Computed values

Br5 Cl1 Hf1 Zr1 (Cm) | DFT (LDA) | electronic density of states near the Fermi level (within about 0.4 eV): 0.544 states/eV per atom